Relaxed structures from a DFT study of gaseous NbF5(py); name: pentafluoro(pyridine)niobium

They can include metastable forms and fragments. An ion may have rearranged or come apart. Learned potentials proposed many of the starting structures.

The neutral form of NbF5(py) (5 C, 5 F, 5 H, 1 N and 1 Nb atoms, singlet), relaxed in ωB97X-D3(BJ):
17
pbc="F F F"
Nb -2.331 0.804 0.211
F -2.447 0.075 -1.515
F -2.559 -0.915 0.926
F -1.573 2.34 -0.555
F -4.069 1.406 0.369
F -1.698 1.355 1.89
C 0.512 0.214 -1.137
C 1.821 -0.225 -1.297
C 2.454 -0.849 -0.222
C 1.755 -1.01 0.974
C 0.448 -0.543 1.051
N -0.154 0.054 0.014
H -0.034 0.708 -1.943
H 2.329 -0.077 -2.252
H 3.483 -1.205 -0.316
H 2.21 -1.491 1.841
H -0.147 -0.641 1.961

The cation of NbF5(py) (5 C, 5 F, 5 H, 1 N and 1 Nb atoms, charge +1, doublet), relaxed in ωB97X-D3(BJ):
17
pbc="F F F"
Nb -2.467 0.868 0.242
F -2.472 0.013 -1.42
F -2.526 -0.829 1.027
F -1.583 2.273 -0.622
F -4.169 1.477 0.411
F -1.641 1.43 1.823
C 0.505 0.243 -1.114
C 1.871 -0.214 -1.286
C 2.509 -0.878 -0.244
C 1.786 -1.07 0.928
C 0.423 -0.578 1.018
N -0.17 0.053 0.013
H -0.021 0.769 -1.919
H 2.371 -0.023 -2.241
H 3.538 -1.235 -0.342
H 2.215 -1.583 1.795
H -0.168 -0.715 1.931

The anion of NbF5(py) (5 C, 5 F, 5 H, 1 N and 1 Nb atoms, charge -1, doublet), relaxed in ωB97X-D3(BJ):
17
pbc="F F F"
Nb -2.258 0.93 0.36
F -1.188 2.412 0.953
F -2.134 1.634 -1.517
F -2.163 0.138 2.205
F -4.04 1.667 0.642
F -2.717 -0.805 -0.33
C 0.525 0.292 -1.123
C 1.801 -0.214 -1.368
C 2.411 -0.995 -0.385
C 1.726 -1.24 0.805
C 0.453 -0.693 0.968
N -0.12 0.05 0.02
H -0.026 0.908 -1.841
H 2.302 0.003 -2.315
H 3.412 -1.408 -0.546
H 2.166 -1.846 1.601
H -0.151 -0.833 1.871

The neutral form of NbF4(py) (5 C, 4 F, 5 H, 1 N and 1 Nb atoms, doublet), relaxed in ωB97X-D3(BJ):
16
pbc="F F F"
Nb -1.316 0.045 2.241
F -2.53 1.091 1.247
F 0.344 0.557 2.967
F -2.136 0.137 3.96
F -1.818 -1.698 1.711
C 1.2 0.411 0.207
C 1.899 0.398 -0.995
C 1.247 -0.034 -2.149
C -0.084 -0.44 -2.056
C -0.711 -0.397 -0.816
N -0.081 0.021 0.293
H 1.662 0.738 1.14
H 2.941 0.724 -1.017
H 1.769 -0.055 -3.109
H -0.637 -0.788 -2.93
H -1.751 -0.708 -0.694

The cation of NbF4(py) (5 C, 4 F, 5 H, 1 N and 1 Nb atoms, charge +1, singlet), relaxed in ωB97X-D3(BJ):
16
pbc="F F F"
Nb -1.307 0.019 2.197
F -2.433 1.121 1.305
F 0.242 0.66 2.899
F -2.176 0.043 3.797
F -1.511 -1.748 1.862
C 1.189 0.39 0.223
C 1.885 0.368 -0.977
C 1.223 -0.037 -2.135
C -0.122 -0.409 -2.054
C -0.752 -0.363 -0.822
N -0.109 0.03 0.301
H 1.67 0.701 1.152
H 2.935 0.668 -0.995
H 1.747 -0.063 -3.094
H -0.68 -0.732 -2.936
H -1.803 -0.648 -0.722

The anion of NbF4(py) (5 C, 4 F, 5 H, 1 N and 1 Nb atoms, charge -1, triplet), relaxed in ωB97X-D3(BJ):
16
pbc="F F F"
Nb -0.257 -0.493 2.382
F -0.991 0.974 3.349
F 1.575 0.19 2.754
F 0.321 -2.25 2.835
F -2.095 -1.192 2.074
C 1.128 0.491 -0.138
C 1.288 0.779 -1.468
C 0.259 0.504 -2.409
C -0.926 -0.082 -1.887
C -1.052 -0.356 -0.55
N -0.04 -0.084 0.381
H 1.902 0.693 0.604
H 2.233 1.229 -1.788
H 0.372 0.729 -3.472
H -1.766 -0.328 -2.544
H -1.951 -0.804 -0.125
